Relaxed structures from a DFT study of these cases:
- a 2-atom Sn cluster on bare TiC(100)
- a single Sn adatom on bare TiC(100)
- a 3-atom Sn cluster on bare TiC(100)
- a 4-atom Sn cluster on bare TiC(100)
- a 5-atom Sn cluster on bare TiC(100)
- a 6-atom Sn cluster on bare TiC(100)

They can include metastable forms and reference structures, such as a clean host or a free molecule. Learned potentials proposed many of the starting structures, and made any amorphous part.

A slab (C52SnTi52, net moment 0.6 μB), relaxed in r2SCAN+rVV10 with the first 52 atoms held:
105
Lattice="11.0156 0 0 0 11.0156 0 0 0 25" pbc="T T F"
C 0 0 2
Ti 2.118 0.424 2
C 4.237 0.847 2
Ti 6.355 1.271 2
C 8.474 1.695 2
Ti 10.592 2.118 2
C 1.695 2.542 2
Ti 3.813 2.966 2
C 5.932 3.389 2
Ti 8.05 3.813 2
C 10.168 4.237 2
Ti 1.271 4.66 2
C 3.389 5.084 2
Ti 5.508 5.508 2
C 7.626 5.932 2
Ti 9.745 6.355 2
C 0.847 6.779 2
Ti 2.966 7.202 2
C 5.084 7.626 2
Ti 7.202 8.05 2
C 9.321 8.474 2
Ti 0.424 8.897 2
C 2.542 9.321 2
Ti 4.66 9.745 2
C 6.779 10.168 2
Ti 8.897 10.592 2
Ti 0 0 4.16
C 2.118 0.424 4.16
Ti 4.237 0.847 4.16
C 6.355 1.271 4.16
Ti 8.474 1.695 4.16
C 10.592 2.118 4.16
Ti 1.695 2.542 4.16
C 3.813 2.966 4.16
Ti 5.932 3.389 4.16
C 8.05 3.813 4.16
Ti 10.168 4.237 4.16
C 1.271 4.66 4.16
Ti 3.389 5.084 4.16
C 5.508 5.508 4.16
Ti 7.626 5.932 4.16
C 9.745 6.355 4.16
Ti 0.847 6.779 4.16
C 2.966 7.202 4.16
Ti 5.084 7.626 4.16
C 7.202 8.05 4.16
Ti 9.321 8.474 4.16
C 0.424 8.897 4.16
Ti 2.542 9.321 4.16
C 4.66 9.745 4.16
Ti 6.779 10.168 4.16
C 8.897 10.592 4.16
Ti 2.125 0.417 6.307
C 4.241 0.836 6.335
Ti 6.356 1.283 6.289
C 8.48 1.706 6.312
Ti 10.596 2.122 6.294
C 1.696 2.539 6.319
Ti 3.81 2.962 6.294
C 5.932 3.389 6.315
Ti 8.053 3.817 6.294
C 10.167 4.24 6.319
Ti 1.267 4.656 6.294
C 3.383 5.072 6.312
Ti 5.508 5.496 6.289
C 7.622 5.943 6.335
Ti 9.738 6.362 6.307
C 0.843 6.78 6.319
Ti 2.952 7.197 6.291
C 5.082 7.624 6.314
Ti 7.197 8.055 6.296
C 9.313 8.475 6.337
Ti 0.424 8.897 6.3
C 2.55 9.32 6.337
Ti 4.666 9.739 6.296
C 6.781 10.17 6.314
Ti 8.911 10.598 6.291
C 0.004 11.014 6.319
Ti 0.008 0.006 8.398
Ti 4.245 0.856 8.417
Ti 8.49 1.719 8.386
Ti 1.694 2.536 8.399
Ti 5.931 3.389 8.395
Ti 10.169 4.243 8.399
Ti 3.373 5.06 8.386
Ti 7.617 5.923 8.417
Ti 0.839 6.773 8.398
Ti 5.029 7.548 8.363
Ti 9.329 8.487 8.421
Ti 2.534 9.307 8.421
Ti 6.833 10.247 8.363
C 2.121 0.423 8.503
C 6.372 1.293 8.476
C 10.598 2.123 8.498
C 3.814 2.954 8.506
C 8.049 3.825 8.506
C 1.265 4.656 8.498
C 5.491 5.486 8.476
C 9.742 6.355 8.503
C 2.949 7.178 8.479
C 0.424 8.897 8.515
C 8.914 10.616 8.479
C 7.183 8.065 8.649
C 4.68 9.729 8.649
Sn 5.933 8.896 10.597

A slab (C52SnTi52, net moment 1.1 μB), relaxed in r2SCAN+rVV10 with the first 52 atoms held:
105
Lattice="11.0156 0 0 0 11.0156 0 0 0 25" pbc="T T F"
C 0 0 2
Ti 2.118 0.424 2
C 4.237 0.847 2
Ti 6.355 1.271 2
C 8.474 1.695 2
Ti 10.592 2.118 2
C 1.695 2.542 2
Ti 3.813 2.966 2
C 5.932 3.389 2
Ti 8.05 3.813 2
C 10.168 4.237 2
Ti 1.271 4.66 2
C 3.389 5.084 2
Ti 5.508 5.508 2
C 7.626 5.932 2
Ti 9.745 6.355 2
C 0.847 6.779 2
Ti 2.966 7.202 2
C 5.084 7.626 2
Ti 7.202 8.05 2
C 9.321 8.474 2
Ti 0.424 8.897 2
C 2.542 9.321 2
Ti 4.66 9.745 2
C 6.779 10.168 2
Ti 8.897 10.592 2
Ti 0 0 4.16
C 2.118 0.424 4.16
Ti 4.237 0.847 4.16
C 6.355 1.271 4.16
Ti 8.474 1.695 4.16
C 10.592 2.118 4.16
Ti 1.695 2.542 4.16
C 3.813 2.966 4.16
Ti 5.932 3.389 4.16
C 8.05 3.813 4.16
Ti 10.168 4.237 4.16
C 1.271 4.66 4.16
Ti 3.389 5.084 4.16
C 5.508 5.508 4.16
Ti 7.626 5.932 4.16
C 9.745 6.355 4.16
Ti 0.847 6.779 4.16
C 2.966 7.202 4.16
Ti 5.084 7.626 4.16
C 7.202 8.05 4.16
Ti 9.321 8.474 4.16
C 0.424 8.897 4.16
Ti 2.542 9.321 4.16
C 4.66 9.745 4.16
Ti 6.779 10.168 4.16
C 8.897 10.592 4.16
C 0.001 -0.001 6.317
Ti 2.12 0.422 6.294
C 4.236 0.846 6.317
Ti 6.355 1.27 6.3
C 8.474 1.695 6.331
Ti 10.594 2.118 6.3
C 1.697 2.542 6.319
Ti 3.809 2.964 6.295
C 5.932 3.389 6.331
Ti 8.05 3.813 6.31
C 10.168 4.237 6.331
Ti 1.275 4.662 6.296
C 3.387 5.084 6.319
Ti 5.506 5.508 6.3
C 7.626 5.931 6.331
Ti 9.745 6.357 6.3
C 0.848 6.78 6.317
Ti 2.964 7.204 6.294
C 5.083 7.627 6.317
Ti 7.201 8.054 6.296
C 9.321 8.476 6.319
Ti 0.425 8.899 6.294
C 2.542 9.321 6.316
Ti 4.659 9.743 6.294
C 6.779 10.166 6.319
Ti 8.899 10.588 6.296
Ti 4.234 0.838 8.394
Ti 8.482 1.655 8.405
Ti 1.7 2.536 8.398
Ti 5.891 3.381 8.405
Ti 10.209 4.245 8.405
Ti 3.384 5.09 8.398
Ti 7.618 5.972 8.405
Ti 0.85 6.788 8.394
Ti 5.075 7.629 8.394
Ti 9.327 8.479 8.398
Ti 2.542 9.321 8.397
Ti 6.772 10.163 8.398
Ti 0.009 11.013 8.394
C 2.12 0.42 8.499
C 6.341 1.249 8.497
C 10.614 2.104 8.497
C 3.814 2.965 8.497
C 8.05 3.813 8.511
C 1.271 4.661 8.497
C 5.486 5.522 8.497
C 9.758 6.377 8.497
C 2.964 7.207 8.499
C 7.202 8.049 8.497
C 0.428 8.899 8.499
C 4.657 9.743 8.499
C 8.898 10.592 8.497
Sn 8.049 3.813 10.672

A slab (C52SnTi52), relaxed in RPBE with the first 52 atoms held:
105
Lattice="11.0156 0 0 0 11.0156 0 0 0 25" pbc="T T F"
C 0 0 2
Ti 2.118 0.424 2
C 4.237 0.847 2
Ti 6.355 1.271 2
C 8.474 1.695 2
Ti 10.592 2.118 2
C 1.695 2.542 2
Ti 3.813 2.966 2
C 5.932 3.389 2
Ti 8.05 3.813 2
C 10.168 4.237 2
Ti 1.271 4.66 2
C 3.389 5.084 2
Ti 5.508 5.508 2
C 7.626 5.932 2
Ti 9.745 6.355 2
C 0.847 6.779 2
Ti 2.966 7.202 2
C 5.084 7.626 2
Ti 7.202 8.05 2
C 9.321 8.474 2
Ti 0.424 8.897 2
C 2.542 9.321 2
Ti 4.66 9.745 2
C 6.779 10.168 2
Ti 8.897 10.592 2
Ti 0 0 4.16
C 2.118 0.424 4.16
Ti 4.237 0.847 4.16
C 6.355 1.271 4.16
Ti 8.474 1.695 4.16
C 10.592 2.118 4.16
Ti 1.695 2.542 4.16
C 3.813 2.966 4.16
Ti 5.932 3.389 4.16
C 8.05 3.813 4.16
Ti 10.168 4.237 4.16
C 1.271 4.66 4.16
Ti 3.389 5.084 4.16
C 5.508 5.508 4.16
Ti 7.626 5.932 4.16
C 9.745 6.355 4.16
Ti 0.847 6.779 4.16
C 2.966 7.202 4.16
Ti 5.084 7.626 4.16
C 7.202 8.05 4.16
Ti 9.321 8.474 4.16
C 0.424 8.897 4.16
Ti 2.542 9.321 4.16
C 4.66 9.745 4.16
Ti 6.779 10.168 4.16
C 8.897 10.592 4.16
Ti 2.126 0.418 6.333
Ti 6.356 1.282 6.315
C 8.48 1.706 6.338
Ti 10.596 2.122 6.319
C 1.696 2.539 6.347
Ti 3.81 2.961 6.319
C 5.932 3.389 6.342
Ti 8.053 3.818 6.319
C 10.167 4.24 6.347
Ti 1.267 4.656 6.319
C 3.383 5.072 6.338
Ti 5.507 5.497 6.315
Ti 9.737 6.361 6.333
C 0.843 6.78 6.347
Ti 2.953 7.197 6.317
C 5.081 7.624 6.346
Ti 7.198 8.055 6.323
Ti 0.424 8.897 6.327
Ti 4.665 9.74 6.323
C 6.782 10.171 6.346
Ti 8.91 10.597 6.317
C 0.004 11.014 6.347
C 4.24 0.836 6.363
C 7.622 5.943 6.363
C 9.314 8.475 6.365
C 2.549 9.32 6.365
Ti 8.49 1.718 8.437
Ti 5.931 3.389 8.447
Ti 3.373 5.06 8.436
Ti 5.031 7.551 8.423
Ti 6.832 10.243 8.422
Ti 0.009 0.006 8.451
Ti 4.246 0.855 8.472
C 6.372 1.292 8.546
Ti 1.694 2.537 8.452
Ti 10.169 4.242 8.452
C 5.491 5.486 8.546
Ti 7.617 5.924 8.472
Ti 0.838 6.773 8.451
C 2.949 7.178 8.548
Ti 9.329 8.488 8.477
Ti 2.534 9.307 8.477
C 8.914 10.616 8.548
C 2.12 0.424 8.575
C 10.598 2.122 8.572
C 3.815 2.955 8.58
C 8.048 3.824 8.58
C 1.265 4.657 8.571
C 9.743 6.355 8.575
C 0.424 8.897 8.59
C 7.185 8.065 8.739
C 4.678 9.73 8.739
Sn 5.933 8.898 10.713

A slab (C52SnTi52), relaxed in PBEsol with the first 52 atoms held:
105
Lattice="11.0156 0 0 0 11.0156 0 0 0 25" pbc="T T F"
C 0 0 2
Ti 2.118 0.424 2
C 4.237 0.847 2
Ti 6.355 1.271 2
C 8.474 1.695 2
Ti 10.592 2.118 2
C 1.695 2.542 2
Ti 3.813 2.966 2
C 5.932 3.389 2
Ti 8.05 3.813 2
C 10.168 4.237 2
Ti 1.271 4.66 2
C 3.389 5.084 2
Ti 5.508 5.508 2
C 7.626 5.932 2
Ti 9.745 6.355 2
C 0.847 6.779 2
Ti 2.966 7.202 2
C 5.084 7.626 2
Ti 7.202 8.05 2
C 9.321 8.474 2
Ti 0.424 8.897 2
C 2.542 9.321 2
Ti 4.66 9.745 2
C 6.779 10.168 2
Ti 8.897 10.592 2
Ti 0 0 4.16
C 2.118 0.424 4.16
Ti 4.237 0.847 4.16
C 6.355 1.271 4.16
Ti 8.474 1.695 4.16
C 10.592 2.118 4.16
Ti 1.695 2.542 4.16
C 3.813 2.966 4.16
Ti 5.932 3.389 4.16
C 8.05 3.813 4.16
Ti 10.168 4.237 4.16
C 1.271 4.66 4.16
Ti 3.389 5.084 4.16
C 5.508 5.508 4.16
Ti 7.626 5.932 4.16
C 9.745 6.355 4.16
Ti 0.847 6.779 4.16
C 2.966 7.202 4.16
Ti 5.084 7.626 4.16
C 7.202 8.05 4.16
Ti 9.321 8.474 4.16
C 0.424 8.897 4.16
Ti 2.542 9.321 4.16
C 4.66 9.745 4.16
Ti 6.779 10.168 4.16
C 8.897 10.592 4.16
C 0.005 -0.001 6.293
Ti 2.126 0.418 6.284
C 4.241 0.836 6.307
Ti 6.356 1.284 6.266
C 8.481 1.707 6.286
Ti 10.596 2.123 6.271
C 1.697 2.539 6.293
Ti 3.81 2.961 6.272
C 5.932 3.389 6.29
Ti 8.053 3.818 6.272
C 10.166 4.24 6.293
Ti 1.267 4.656 6.271
C 3.382 5.072 6.286
Ti 5.507 5.495 6.266
C 7.622 5.943 6.307
Ti 9.737 6.361 6.284
C 0.842 6.78 6.293
Ti 2.951 7.196 6.268
C 5.08 7.621 6.288
Ti 7.198 8.055 6.281
C 9.314 8.475 6.309
Ti 0.424 8.897 6.278
C 2.549 9.319 6.309
Ti 4.665 9.74 6.281
C 6.783 10.173 6.288
Ti 8.912 10.598 6.268
Ti 8.491 1.719 8.341
Ti 3.372 5.06 8.341
Ti 5.027 7.546 8.321
Ti 6.835 10.249 8.321
Ti 0.01 0.006 8.354
Ti 4.248 0.853 8.373
C 6.373 1.295 8.439
Ti 1.695 2.536 8.354
Ti 5.931 3.389 8.351
Ti 10.168 4.243 8.354
C 5.49 5.484 8.439
Ti 7.615 5.925 8.373
Ti 0.837 6.773 8.354
C 2.946 7.176 8.441
Ti 9.327 8.489 8.377
Ti 2.535 9.306 8.376
C 8.917 10.618 8.441
C 2.122 0.423 8.466
C 10.599 2.123 8.461
C 3.814 2.954 8.468
C 8.049 3.825 8.468
C 1.264 4.655 8.461
C 9.742 6.356 8.466
C 0.424 8.897 8.476
C 7.182 8.067 8.604
C 4.681 9.728 8.605
Sn 5.932 8.896 10.525

A slab (C52Sn2Ti52), relaxed in r2SCAN+rVV10 with the first 52 atoms held:
106
Lattice="11.0156 0 0 0 11.0156 0 0 0 25" pbc="T T F"
C 0 0 2
Ti 2.118 0.424 2
C 4.237 0.847 2
Ti 6.355 1.271 2
C 8.474 1.695 2
Ti 10.592 2.118 2
C 1.695 2.542 2
Ti 3.813 2.966 2
C 5.932 3.389 2
Ti 8.05 3.813 2
C 10.168 4.237 2
Ti 1.271 4.66 2
C 3.389 5.084 2
Ti 5.508 5.508 2
C 7.626 5.932 2
Ti 9.745 6.355 2
C 0.847 6.779 2
Ti 2.966 7.202 2
C 5.084 7.626 2
Ti 7.202 8.05 2
C 9.321 8.474 2
Ti 0.424 8.897 2
C 2.542 9.321 2
Ti 4.66 9.745 2
C 6.779 10.168 2
Ti 8.897 10.592 2
Ti 0 0 4.16
C 2.118 0.424 4.16
Ti 4.237 0.847 4.16
C 6.355 1.271 4.16
Ti 8.474 1.695 4.16
C 10.592 2.118 4.16
Ti 1.695 2.542 4.16
C 3.813 2.966 4.16
Ti 5.932 3.389 4.16
C 8.05 3.813 4.16
Ti 10.168 4.237 4.16
C 1.271 4.66 4.16
Ti 3.389 5.084 4.16
C 5.508 5.508 4.16
Ti 7.626 5.932 4.16
C 9.745 6.355 4.16
Ti 0.847 6.779 4.16
C 2.966 7.202 4.16
Ti 5.084 7.626 4.16
C 7.202 8.05 4.16
Ti 9.321 8.474 4.16
C 0.424 8.897 4.16
Ti 2.542 9.321 4.16
C 4.66 9.745 4.16
Ti 6.779 10.168 4.16
C 8.897 10.592 4.16
C 0 0.001 6.326
Ti 2.119 0.425 6.294
C 4.232 0.849 6.314
Ti 6.355 1.273 6.297
C 8.474 1.696 6.328
Ti 10.593 2.119 6.299
C 1.695 2.543 6.315
Ti 3.811 2.965 6.292
C 5.932 3.388 6.317
Ti 8.05 3.813 6.296
C 10.168 4.238 6.317
Ti 1.274 4.661 6.292
C 3.389 5.083 6.315
Ti 5.507 5.507 6.299
C 7.626 5.931 6.328
Ti 9.745 6.353 6.297
C 0.852 6.777 6.314
Ti 2.965 7.201 6.294
C 5.084 7.625 6.326
Ti 7.204 8.052 6.32
C 9.325 8.471 6.329
Ti 0.426 8.898 6.296
C 2.542 9.321 6.317
Ti 4.658 9.744 6.296
C 6.774 10.171 6.329
Ti 8.896 10.59 6.32
Ti 0.025 0.008 8.412
Ti 4.225 0.857 8.392
Ti 8.471 1.721 8.415
Ti 1.694 2.548 8.395
Ti 5.922 3.39 8.395
Ti 10.178 4.236 8.395
Ti 3.39 5.079 8.395
Ti 7.628 5.905 8.415
Ti 0.859 6.77 8.392
Ti 5.059 7.619 8.412
Ti 9.363 8.444 8.416
Ti 2.542 9.321 8.397
Ti 6.737 10.198 8.416
C 2.115 0.427 8.497
C 6.333 1.283 8.491
C 10.603 2.133 8.489
C 3.808 2.968 8.495
C 8.05 3.813 8.498
C 1.276 4.658 8.495
C 5.497 5.493 8.489
C 9.767 6.343 8.491
C 2.969 7.199 8.497
C 7.197 8.038 8.486
C 0.442 8.885 8.492
C 4.642 9.756 8.492
C 8.903 10.604 8.485
Sn 7.246 8.116 10.713
Sn 8.852 10.525 10.712

A slab (C52Sn2Ti52), relaxed in r2SCAN+rVV10 with the first 52 atoms held:
106
Lattice="11.0156 0 0 0 11.0156 0 0 0 25" pbc="T T F"
C 0 0 2
Ti 2.118 0.424 2
C 4.237 0.847 2
Ti 6.355 1.271 2
C 8.474 1.695 2
Ti 10.592 2.118 2
C 1.695 2.542 2
Ti 3.813 2.966 2
C 5.932 3.389 2
Ti 8.05 3.813 2
C 10.168 4.237 2
Ti 1.271 4.66 2
C 3.389 5.084 2
Ti 5.508 5.508 2
C 7.626 5.932 2
Ti 9.745 6.355 2
C 0.847 6.779 2
Ti 2.966 7.202 2
C 5.084 7.626 2
Ti 7.202 8.05 2
C 9.321 8.474 2
Ti 0.424 8.897 2
C 2.542 9.321 2
Ti 4.66 9.745 2
C 6.779 10.168 2
Ti 8.897 10.592 2
Ti 0 0 4.16
C 2.118 0.424 4.16
Ti 4.237 0.847 4.16
C 6.355 1.271 4.16
Ti 8.474 1.695 4.16
C 10.592 2.118 4.16
Ti 1.695 2.542 4.16
C 3.813 2.966 4.16
Ti 5.932 3.389 4.16
C 8.05 3.813 4.16
Ti 10.168 4.237 4.16
C 1.271 4.66 4.16
Ti 3.389 5.084 4.16
C 5.508 5.508 4.16
Ti 7.626 5.932 4.16
C 9.745 6.355 4.16
Ti 0.847 6.779 4.16
C 2.966 7.202 4.16
Ti 5.084 7.626 4.16
C 7.202 8.05 4.16
Ti 9.321 8.474 4.16
C 0.424 8.897 4.16
Ti 2.542 9.321 4.16
C 4.66 9.745 4.16
Ti 6.779 10.168 4.16
C 8.897 10.592 4.16
Ti 2.119 0.421 6.297
C 4.241 0.846 6.314
Ti 6.355 1.27 6.295
C 8.474 1.693 6.326
Ti 10.593 2.121 6.32
C 1.699 2.539 6.328
Ti 3.815 2.966 6.297
C 5.932 3.389 6.317
Ti 8.048 3.812 6.296
C 10.164 4.239 6.328
Ti 1.269 4.658 6.319
C 3.389 5.085 6.326
Ti 5.508 5.509 6.294
C 7.621 5.933 6.314
Ti 9.744 6.358 6.297
C 0.848 6.78 6.328
Ti 2.966 7.203 6.3
C 5.084 7.627 6.315
Ti 7.2 8.05 6.292
C 9.322 8.472 6.316
Ti 0.424 8.898 6.297
C 2.542 9.322 6.317
Ti 4.663 9.745 6.292
C 6.778 10.168 6.315
Ti 8.896 10.591 6.298
C -0.001 11.014 6.328
Ti 4.249 0.838 8.392
Ti 8.449 1.686 8.413
Ti 1.735 2.513 8.416
Ti 5.932 3.39 8.397
Ti 10.126 4.267 8.415
Ti 3.415 5.091 8.412
Ti 7.614 5.941 8.391
Ti 0.845 6.805 8.415
Ti 5.084 7.631 8.395
Ti 9.311 8.474 8.395
Ti 2.552 9.321 8.396
Ti 6.779 10.162 8.395
Ti 0.002 10.99 8.415
C 2.141 0.411 8.49
C 6.359 1.268 8.495
C 10.587 2.106 8.485
C 3.832 2.954 8.491
C 8.031 3.826 8.491
C 1.277 4.672 8.484
C 5.505 5.511 8.495
C 9.722 6.367 8.489
C 2.977 7.217 8.488
C 7.197 8.052 8.493
C 0.424 8.897 8.497
C 4.666 9.743 8.494
C 8.887 10.577 8.489
Sn 10.632 2.19 10.71
Sn 1.223 4.596 10.711

A slab (C52Sn2Ti52), relaxed in RPBE with the first 52 atoms held:
106
Lattice="11.0156 0 0 0 11.0156 0 0 0 25" pbc="T T F"
C 0 0 2
Ti 2.118 0.424 2
C 4.237 0.847 2
Ti 6.355 1.271 2
C 8.474 1.695 2
Ti 10.592 2.118 2
C 1.695 2.542 2
Ti 3.813 2.966 2
C 5.932 3.389 2
Ti 8.05 3.813 2
C 10.168 4.237 2
Ti 1.271 4.66 2
C 3.389 5.084 2
Ti 5.508 5.508 2
C 7.626 5.932 2
Ti 9.745 6.355 2
C 0.847 6.779 2
Ti 2.966 7.202 2
C 5.084 7.626 2
Ti 7.202 8.05 2
C 9.321 8.474 2
Ti 0.424 8.897 2
C 2.542 9.321 2
Ti 4.66 9.745 2
C 6.779 10.168 2
Ti 8.897 10.592 2
Ti 0 0 4.16
C 2.118 0.424 4.16
Ti 4.237 0.847 4.16
C 6.355 1.271 4.16
Ti 8.474 1.695 4.16
C 10.592 2.118 4.16
Ti 1.695 2.542 4.16
C 3.813 2.966 4.16
Ti 5.932 3.389 4.16
C 8.05 3.813 4.16
Ti 10.168 4.237 4.16
C 1.271 4.66 4.16
Ti 3.389 5.084 4.16
C 5.508 5.508 4.16
Ti 7.626 5.932 4.16
C 9.745 6.355 4.16
Ti 0.847 6.779 4.16
C 2.966 7.202 4.16
Ti 5.084 7.626 4.16
C 7.202 8.05 4.16
Ti 9.321 8.474 4.16
C 0.424 8.897 4.16
Ti 2.542 9.321 4.16
C 4.66 9.745 4.16
Ti 6.779 10.168 4.16
C 8.897 10.592 4.16
Ti 2.119 0.425 6.32
C 4.233 0.849 6.342
Ti 6.355 1.273 6.323
Ti 10.593 2.119 6.324
C 1.695 2.543 6.342
Ti 3.811 2.966 6.317
C 5.932 3.388 6.344
Ti 8.05 3.813 6.323
C 10.168 4.238 6.344
Ti 1.273 4.66 6.317
C 3.389 5.083 6.342
Ti 5.507 5.507 6.324
Ti 9.745 6.353 6.323
C 0.851 6.777 6.342
Ti 2.966 7.201 6.32
Ti 7.204 8.052 6.347
Ti 0.425 8.897 6.322
C 2.542 9.321 6.344
Ti 4.659 9.744 6.322
Ti 8.896 10.59 6.347
C 0 0.001 6.355
C 8.474 1.696 6.357
C 7.626 5.931 6.357
C 5.084 7.625 6.355
C 9.325 8.471 6.361
C 6.775 10.171 6.361
Ti 4.225 0.856 8.444
Ti 1.695 2.547 8.447
Ti 5.923 3.39 8.447
Ti 10.177 4.236 8.447
Ti 3.389 5.079 8.447
Ti 0.859 6.77 8.444
Ti 2.542 9.321 8.449
Ti 0.024 0.007 8.465
Ti 8.471 1.72 8.468
Ti 7.628 5.907 8.469
Ti 5.06 7.619 8.466
Ti 9.359 8.447 8.475
Ti 6.741 10.195 8.476
C 2.116 0.427 8.57
C 6.332 1.284 8.565
C 10.604 2.134 8.562
C 3.808 2.968 8.569
C 8.05 3.813 8.572
C 1.276 4.658 8.569
C 5.496 5.492 8.562
C 9.767 6.342 8.565
C 2.969 7.199 8.57
C 7.196 8.037 8.556
C 0.443 8.886 8.567
C 4.641 9.756 8.567
C 8.903 10.604 8.558
Sn 7.23 8.095 10.831
Sn 8.872 10.549 10.835

A slab (C52Sn2Ti52), relaxed in PBEsol with the first 52 atoms held:
106
Lattice="11.0156 0 0 0 11.0156 0 0 0 25" pbc="T T F"
C 0 0 2
Ti 2.118 0.424 2
C 4.237 0.847 2
Ti 6.355 1.271 2
C 8.474 1.695 2
Ti 10.592 2.118 2
C 1.695 2.542 2
Ti 3.813 2.966 2
C 5.932 3.389 2
Ti 8.05 3.813 2
C 10.168 4.237 2
Ti 1.271 4.66 2
C 3.389 5.084 2
Ti 5.508 5.508 2
C 7.626 5.932 2
Ti 9.745 6.355 2
C 0.847 6.779 2
Ti 2.966 7.202 2
C 5.084 7.626 2
Ti 7.202 8.05 2
C 9.321 8.474 2
Ti 0.424 8.897 2
C 2.542 9.321 2
Ti 4.66 9.745 2
C 6.779 10.168 2
Ti 8.897 10.592 2
Ti 0 0 4.16
C 2.118 0.424 4.16
Ti 4.237 0.847 4.16
C 6.355 1.271 4.16
Ti 8.474 1.695 4.16
C 10.592 2.118 4.16
Ti 1.695 2.542 4.16
C 3.813 2.966 4.16
Ti 5.932 3.389 4.16
C 8.05 3.813 4.16
Ti 10.168 4.237 4.16
C 1.271 4.66 4.16
Ti 3.389 5.084 4.16
C 5.508 5.508 4.16
Ti 7.626 5.932 4.16
C 9.745 6.355 4.16
Ti 0.847 6.779 4.16
C 2.966 7.202 4.16
Ti 5.084 7.626 4.16
C 7.202 8.05 4.16
Ti 9.321 8.474 4.16
C 0.424 8.897 4.16
Ti 2.542 9.321 4.16
C 4.66 9.745 4.16
Ti 6.779 10.168 4.16
C 8.897 10.592 4.16
C 0 0.001 6.301
Ti 2.119 0.425 6.272
C 4.232 0.849 6.289
Ti 6.354 1.274 6.274
C 8.474 1.696 6.303
Ti 10.593 2.119 6.276
C 1.695 2.543 6.29
Ti 3.811 2.966 6.27
C 5.932 3.389 6.292
Ti 8.05 3.813 6.274
C 10.168 4.238 6.292
Ti 1.273 4.66 6.27
C 3.389 5.084 6.29
Ti 5.507 5.507 6.276
C 7.626 5.93 6.303
Ti 9.745 6.352 6.274
C 0.852 6.777 6.289
Ti 2.965 7.201 6.272
C 5.084 7.625 6.301
Ti 7.203 8.052 6.294
C 9.326 8.47 6.303
Ti 0.427 8.898 6.273
C 2.542 9.321 6.292
Ti 4.657 9.744 6.273
C 6.773 10.172 6.303
Ti 8.896 10.59 6.294
Ti 4.226 0.857 8.348
Ti 0.859 6.77 8.348
Ti 0.024 0.006 8.367
Ti 8.471 1.719 8.37
Ti 1.695 2.547 8.351
Ti 5.923 3.39 8.352
Ti 10.177 4.236 8.352
Ti 3.389 5.079 8.351
Ti 7.629 5.907 8.37
Ti 5.06 7.62 8.367
C 7.197 8.039 8.438
Ti 9.361 8.446 8.369
Ti 2.542 9.321 8.354
Ti 6.739 10.196 8.369
C 8.902 10.603 8.438
C 2.116 0.427 8.459
C 6.332 1.284 8.455
C 10.603 2.133 8.454
C 3.808 2.968 8.458
C 8.05 3.813 8.46
C 1.276 4.658 8.458
C 5.497 5.494 8.454
C 9.768 6.343 8.455
C 2.968 7.199 8.459
C 0.443 8.885 8.457
C 4.641 9.757 8.457
Sn 7.241 8.114 10.655
Sn 8.858 10.528 10.655

A slab (C52Sn3Ti52), relaxed in r2SCAN+rVV10 with the first 52 atoms held:
107
Lattice="11.0156 0 0 0 11.0156 0 0 0 25" pbc="T T F"
C 0 0 2
Ti 2.118 0.424 2
C 4.237 0.847 2
Ti 6.355 1.271 2
C 8.474 1.695 2
Ti 10.592 2.118 2
C 1.695 2.542 2
Ti 3.813 2.966 2
C 5.932 3.389 2
Ti 8.05 3.813 2
C 10.168 4.237 2
Ti 1.271 4.66 2
C 3.389 5.084 2
Ti 5.508 5.508 2
C 7.626 5.932 2
Ti 9.745 6.355 2
C 0.847 6.779 2
Ti 2.966 7.202 2
C 5.084 7.626 2
Ti 7.202 8.05 2
C 9.321 8.474 2
Ti 0.424 8.897 2
C 2.542 9.321 2
Ti 4.66 9.745 2
C 6.779 10.168 2
Ti 8.897 10.592 2
Ti 0 0 4.16
C 2.118 0.424 4.16
Ti 4.237 0.847 4.16
C 6.355 1.271 4.16
Ti 8.474 1.695 4.16
C 10.592 2.118 4.16
Ti 1.695 2.542 4.16
C 3.813 2.966 4.16
Ti 5.932 3.389 4.16
C 8.05 3.813 4.16
Ti 10.168 4.237 4.16
C 1.271 4.66 4.16
Ti 3.389 5.084 4.16
C 5.508 5.508 4.16
Ti 7.626 5.932 4.16
C 9.745 6.355 4.16
Ti 0.847 6.779 4.16
C 2.966 7.202 4.16
Ti 5.084 7.626 4.16
C 7.202 8.05 4.16
Ti 9.321 8.474 4.16
C 0.424 8.897 4.16
Ti 2.542 9.321 4.16
C 4.66 9.745 4.16
Ti 6.779 10.168 4.16
C 8.897 10.592 4.16
Ti 2.12 0.417 6.302
C 4.239 0.846 6.326
Ti 6.357 1.271 6.291
C 8.471 1.694 6.326
Ti 10.589 2.118 6.312
C 1.696 2.542 6.327
Ti 3.817 2.967 6.294
C 5.935 3.39 6.317
Ti 8.043 3.815 6.294
C 10.168 4.24 6.332
Ti 1.269 4.667 6.302
C 3.39 5.087 6.326
Ti 5.512 5.511 6.292
C 7.625 5.932 6.316
Ti 9.742 6.356 6.297
C 0.848 6.776 6.333
Ti 2.969 7.202 6.297
C 5.085 7.626 6.316
Ti 7.203 8.049 6.292
C 9.321 8.472 6.317
Ti 0.423 8.898 6.296
C 2.542 9.325 6.332
Ti 4.664 9.743 6.296
C 6.78 10.167 6.316
Ti 8.893 10.588 6.294
C 0.001 11.011 6.333
Ti 4.278 0.846 8.402
Ti 8.442 1.688 8.4
Ti 1.718 2.546 8.375
Ti 5.936 3.395 8.393
Ti 10.129 4.256 8.412
Ti 3.429 5.1 8.403
Ti 7.619 5.938 8.396
Ti 0.841 6.808 8.407
Ti 5.094 7.631 8.393
Ti 9.31 8.467 8.394
Ti 2.557 9.293 8.405
Ti 6.782 10.159 8.394
Ti 10.986 10.983 8.415
C 2.124 0.422 8.521
C 6.359 1.268 8.491
C 10.574 2.114 8.465
C 3.849 2.974 8.501
C 8.039 3.823 8.494
C 1.275 4.664 8.524
C 5.511 5.515 8.494
C 9.728 6.363 8.5
C 2.977 7.217 8.494
C 7.201 8.049 8.497
C 0.416 8.881 8.502
C 4.678 9.737 8.493
C 8.888 10.576 8.492
Sn 2.184 0.621 10.735
Sn 10.63 2.124 10.706
Sn 1.406 4.5 10.737
